Q: What does PET-OMat-S (machine-learned potential) give for PdCo in Pm-3m, #221?
A: The energy relative to the P3m1 structure is 130.7 meV/atom.

Task: estimate the Vashishta (force field) result for 2H-SiC in P63mc.
Answer: energy relative to the P3m1 structure 9.23 meV/atom

Q: What does GFN1-xTB (tight binding) give for SnSi2 in Fm-3m, #225?
A: The energy relative to the P3m1 structure is 655.0 meV/atom.

Task: estimate the GFN1-xTB (tight binding) result for SiSn in P63mc.
Answer: energy relative to the P3m1 structure 100.5 meV/atom

Q: What does PBE+D3(BJ) give for Mg3ZnO4 in R-3m?
A: The energy relative to the P3m1 structure is -87.57 meV/atom.

Q: What does DFT-PBE give for zinc-blende ZnS?
A: The energy relative to the P3m1 structure is -0.70 meV/atom.

Q: What does GFN1-xTB (tight binding) give for 3C-germanium carbide?
A: The energy relative to the P3m1 structure is -4.39 meV/atom.

Task: estimate the DFT (LDA) result for ordered In0.5Al0.5N in Pna2_1, #33 (remark: doubtful: it includes the strain energy of another functional's geometry).
Answer: energy relative to the P3m1 structure -112.7 meV/atom

Task: estimate the WC result for LiSbS2 in C2/c.
Answer: energy relative to the P3m1 structure -133.3 meV/atom

Task: estimate the MACE-MPA-0 (machine-learned potential) result for SnGe2 in I4/mmm (remark: doubtful: it relaxed to a cell whose proportions differ from the given one's by over 8%).
Answer: energy relative to the P3m1 structure 179.4 meV/atom

Q: What does DFT-r2SCAN give for wurtzite SiGe in P63mc?
A: The energy relative to the P3m1 structure is 4.80 meV/atom.